Sc₃AsTe₃ (No. 11), substitutional antimony impurity at the arsenic site (Sb_As), substituted fraction x = 1/4 by HSE06 => electronic DOS in a window of about ±0.4 eV centered on the Fermi energy 0.090 states/eV per atom
MgHf2C (R-3m), Si substituting for C, 1 in 13 by PBEsol => electronic DOS in a window of about ±0.4 eV centered on the Fermi energy 0.475 states/eV per atom
Ni₆Sn₄InBi (No. 38) by r²SCAN => electronic DOS in a window of about ±0.4 eV centered on the Fermi energy 0.493 states/eV per atom
LaIrO₄ (No. 14) by MS-B86bl => electronic DOS in a window of about ±0.4 eV centered on the Fermi energy 0.634 states/eV per atom
MgAg₂Zn (No. 225), substitutional cadmium impurity at the magnesium site (Cd_Mg), substituted fraction x = 1/8 by HSE06 => electronic DOS in a window of about ±0.4 eV centered on the Fermi energy 0.248 states/eV per atom
Co3Ga2Ge2 (Immm), Rh substituting for Co (8-fold site), 16.7% Rh by LDA => electronic DOS in a window of about ±0.4 eV centered on the Fermi energy 0.583 states/eV per atom, total magnetic moment per cell 0.005 μB, max. atomic spin moment ms 0.005 μB
Ge₄SiC (No. 119) by TPSS => electronic DOS in a window of about ±0.4 eV centered on the Fermi energy 0.101 states/eV per atom
LuB₂C (No. 55) by HISS => electronic DOS in a window of about ±0.4 eV centered on the Fermi energy 0.136 states/eV per atom
ZrSnS₂Se₂ (No. 12) by v2-sregTM => electronic DOS in a window of about ±0.4 eV centered on the Fermi energy 0.206 states/eV per atom
Hf₂Ge (No. 140), substitutional tungsten impurity at the germanium site (W_Ge), substituted fraction x = 1/8 by HSE06 => electronic DOS in a window of about ±0.4 eV centered on the Fermi energy 0.507 states/eV per atom
Sn₄S₄Se₃Te (No. 6), neutral missing sulfur atom (v_S) (site 3 of 4), simulation box of 24 atoms by HSE06+D3(BJ) => electronic DOS in a window of about ±0.4 eV centered on the Fermi energy 0.061 states/eV per atom
La₄Ni₃Sb₈ (No. 115), neutral missing lanthanum atom (v_La) (13-fold site), simulation box of 30 atoms by r2SCAN+rVV10 => electronic DOS in a window of about ±0.4 eV centered on the Fermi energy 0.559 states/eV per atom
SrNi2Ga2 (Cmme), Co substituting for Ni (5-fold site), 1 in 12 by HSE06 => electronic DOS in a window of about ±0.4 eV centered on the Fermi energy 0.453 states/eV per atom
Ag₅In (No. 160) by r2SCAN+rVV10+SOC (remark: doubtful) => electronic DOS in a window of about ±0.4 eV centered on the Fermi energy 0.238 states/eV per atom
Hf₂PdSi₂ (No. 12), substitutional germanium impurity at the silicon site (Ge_Si) (next to 5 Hf, 3 Pd and 1 Si), substituted fraction x = 1/12 by PBEsol => electronic DOS in a window of about ±0.4 eV centered on the Fermi energy 0.418 states/eV per atom
Ta8Ag (I4/mmm), In substituting for Ag, 1 in 5 by PBEsol => electronic DOS in a window of about ±0.4 eV centered on the Fermi energy 0.899 states/eV per atom
MgCu9In2 (C2/m), neutral Cu vacancy (site 2 of 3), 36-atom cell by PBEsol => electronic DOS in a window of about ±0.4 eV centered on the Fermi energy 0.369 states/eV per atom
plutonium(III) hydride (No. 194) by r²SCAN => electronic DOS in a window of about ±0.4 eV centered on the Fermi energy 0.286 states/eV per atom, DOS spin polarization near EF 97.09 %, max. atomic spin moment ms 4.136 μB
Hf3Ir5B2 (P4/mbm) by LAK => electronic DOS in a window of about ±0.4 eV centered on the Fermi energy 0.242 states/eV per atom
SrLa₄Te₅ (No. 139), neutral missing tellurium atom (v_Te) (next to 5 La and 1 Sr), simulation box of 30 atoms by PBEsol => electronic DOS in a window of about ±0.4 eV centered on the Fermi energy 0.689 states/eV per atom
MgSc2In (Fm-3m), Ca substituting for Mg, 1 in 8 by SG4 => electronic DOS in a window of about ±0.4 eV centered on the Fermi energy 0.889 states/eV per atom
La₂Pd₆BSn (No. 12), neutral krypton in an interstitial position (Krᵢ), simulation box of 30 atoms by PBEsol => electronic DOS in a window of about ±0.4 eV centered on the Fermi energy 0.450 states/eV per atom
cubic perovskite BaFeO₃, substitutional chromium impurity at the iron site (Cr_Fe), substituted fraction x = 1/7 by PBEsol => electronic DOS in a window of about ±0.4 eV centered on the Fermi energy 0.260 states/eV per atom, DOS spin polarization near EF -35.25 %, total magnetic moment per cell 21.25 μB, max. atomic spin moment ms 3.084 μB
Ti₁₀Ge₃Si₃ (No. 38), substitutional arsenic impurity at the silicon site (As_Si) (site 2 of 2), substituted fraction x = 1/6 by r²SCAN => electronic DOS in a window of about ±0.4 eV centered on the Fermi energy 0.672 states/eV per atom
MoFe₄ (No. 87), neutral missing iron atom (v_Fe), simulation box of 25 atoms by PBEsol => electronic DOS in a window of about ±0.4 eV centered on the Fermi energy 0.892 states/eV per atom, DOS spin polarization near EF 0.42 %, total magnetic moment per cell 37.61 μB, max. atomic spin moment ms 2.226 μB
karelianite (divanadium trioxide), substitutional manganese impurity at the vanadium site (Mn_V), 6.25% Mn doping by r²SCAN => electronic DOS in a window of about ±0.4 eV centered on the Fermi energy 0.451 states/eV per atom, DOS spin polarization near EF 99.30 %, total magnetic moment per cell 34 μB, max. atomic spin moment ms 4.039 μB
PtAl₄Si (No. 123), neutral missing platinum atom (v_Pt), simulation box of 24 atoms by HSE12s => electronic DOS in a window of about ±0.4 eV centered on the Fermi energy 0.311 states/eV per atom
La₂Ir₄InGa₃ (No. 115), substitutional ruthenium impurity at the iridium site (Ru_Ir) (site 1 of 3), 5% Ru doping by OFR2 => electronic DOS in a window of about ±0.4 eV centered on the Fermi energy 0.481 states/eV per atom
tantalum disilicide (No. 153) by LDA => electronic DOS in a window of about ±0.4 eV centered on the Fermi energy 0.302 states/eV per atom
TiNb₃C₂N₂ (No. 139) by MS0 => electronic DOS in a window of about ±0.4 eV centered on the Fermi energy 0.397 states/eV per atom
RuPt (No. 129), neutral missing ruthenium atom (v_Ru), simulation box of 36 atoms by HSE06 => electronic DOS in a window of about ±0.4 eV centered on the Fermi energy 0.740 states/eV per atom
Au₂CuAgGe₈P₈ (No. 3) by PBEsol => electronic DOS in a window of about ±0.4 eV centered on the Fermi energy 0.321 states/eV per atom